At the r2SCAN+SOC level, YRu2BP (Cmcm) shows a DOS within ~0.4 eV of EF of 0.500 states/eV per atom.

According to rVV10, the neutral hydrogen interstitial in Pt5S5Se3Te2 (P3m1) (calculated in a cell of 45 atoms) has a DOS within ~0.4 eV of EF of 0.281 states/eV per atom.

At the HISS level, a copper substitutional on nickel in Zr4FeNi (I422) (sublattice concentration 1/4) shows a DOS within ~0.4 eV of EF of 0.651 states/eV per atom.

According to r2SCAN+rVV10, a neutral vacancy on the cobalt sublattice in Ti2Co2Ni2GaAl (P-4m2) (calculated in a cell of 32 atoms) has a DOS within ~0.4 eV of EF of 0.334 states/eV per atom, a spin polarisation near the Fermi level of 57.32 %, a net spin magnetisation per cell of 12.99 μ_B and a highest spin magnetic moment among all atomic sites of 1.449 μ_B.

According to r²SCAN, Hf6Zn7 (R-3m) has a DOS within ~0.4 eV of EF of 0.786 states/eV per atom.

According to BEEF-vdW, TiRu2NiAlSi (I4mm) has a DOS within ~0.4 eV of EF of 0.478 states/eV per atom.

At the r²SCAN level, a neutral vacancy on the oxygen sublattice (site 2 of 2) in RuAgO4 (C2/c) (calculated in a cell of 24 atoms) shows a DOS within ~0.4 eV of EF of 0.526 states/eV per atom.

At the r²SCAN level, a gold substitutional on zinc in MgHfZn2 (Fm-3m) (sublattice concentration 1/16) shows a DOS within ~0.4 eV of EF of 0.298 states/eV per atom.

At the PBEsol level, a molybdenum substitutional on hafnium in HfTi5C3 (C2/m) (sublattice concentration 1/4) shows a DOS within ~0.4 eV of EF of 0.652 states/eV per atom.

At the LDA level, ZrTe3 (zirconium tritelluride) (P21/m) shows a DOS within ~0.4 eV of EF of 0.342 states/eV per atom.

At the r²SCAN level, InGaS2 (I4/mcm) shows a DOS within ~0.4 eV of EF of 0.090 states/eV per atom.

At the PBEsol level, YLu2Ni3In3 (Amm2) shows a DOS within ~0.4 eV of EF of 0.672 states/eV per atom and a mixing energy relative to YNiIn and LuNiIn in the P-62m structure of 1.378 meV atom⁻¹.

According to HSE06, a neutral scandium antisite on the indium site (10-fold site) in Sc3Co2In4 (P-6) (calculated in a cell of 27 atoms) has a DOS within ~0.4 eV of EF of 0.330 states/eV per atom, a spin polarisation near the Fermi level of 0.68 %, a net spin magnetisation per cell of 2.832 μ_B and a highest spin magnetic moment among all atomic sites of 1.583 μ_B.

At the r2SCAN+SOC level, a neutral vacancy on the sulfur sublattice (next to 2 Nb and 1 Re) in NbReS2Te2 (Imm2) (calculated in a cell of 36 atoms) shows a DOS within ~0.4 eV of EF of 0.476 states/eV per atom.

At the LDA level, a silicon substitutional on iron in isoferroplatinum (FePt3) (sublattice concentration 1/8) (remark: not the ground state) shows a DOS within ~0.4 eV of EF of 1.067 states/eV per atom, a spin polarisation near the Fermi level of -34.35 %, a net spin magnetisation per cell of 28.55 μ_B and a highest spin magnetic moment among all atomic sites of 3.122 μ_B.

At the HSEsol level, Sr2Mg2GaSn (Pmc21) shows a DOS within ~0.4 eV of EF of 0.363 states/eV per atom.